Calculated properties

| Crystal | Symmetry | Case | Functional | Remark | Result | lab value |
|---|---|---|---|---|---|---|
| cubic LiF | Fm-3m | - | DFT-PBEsol | - | crystal density 2.695 g/cm³; mean NN distance 1.999 Å; a 3.998 Å; avg. NN distance at the F site (6 neighbors) 1.999 Å | density = 2650 kg/m³ (298 K), a = 4.02 Å |
| trigonal Au5CuSn6 | P-3m1 | +1.6% (0001) biaxial strain, out-of-plane dimension fixed | SevenNet-l3i5 (machine-learned potential) | - | E_strain 5.262 meV atom⁻¹; mean in-plane stress (negative in compression) 2.181 GPa | - |
| rhombohedral La2Au4CdGe | R-3m | +2.4% isotropic strain within the (10-10) plane | DFT-PBEsol | - | a 4.711 Å; lattice constant c 27.45 Å; crystal density 11.51 g/cm³; mean NN distance 2.876 Å; minimum first-shell coordination distance d_min of Au 2.808 Å; longest Au–neighbour distance in the first coordination sphere 3.692 Å | - |
| Zn2Ge3Sn3O8 | P4mm | - | DFT (LDA) | doubtful: it includes the strain energy of another functional's geometry | ΔE_f -1.32 eV atom⁻¹ | - |
| orthorhombic HfWO5 | Pmn21 | at a pressure of 5 GPa | DFT-PBE | - | a 3.827 Å; b 3.899 Å; lattice constant c 13.23 Å; crystal density 7.442 g/cm³; mean NN distance 1.894 Å; minimum first-shell coordination distance d_min of Hf 1.966 Å | - |
| orthorhombic CuO2 | Cmcm | at a pressure of 20 GPa | r²SCAN+D3(BJ) | - | a 2.817 Å; b 9.044 Å; crystal density 6.471 g/cm³; mean NN distance 1.885 Å; minimum first-shell coordination distance d_min of Cu 1.874 Å; longest Cu–neighbour distance in the first coordination sphere 1.970 Å | - |
| Hf5CN4 | R-3m | +1.5% biaxial strain in the (0001) plane | DFT-PBEsol | - | N(E) within ~0.2 eV of E_F 0.278 states/eV per atom; E_strain 8.204 meV atom⁻¹; mean in-plane stress (negative in compression) 7.647 GPa | - |
| monoclinic Fe9CoPtPd | Pm | -1.6% strain applied along the [001] axis | DFT-PBEsol | - | net magnetization 2.21 μB/atom | - |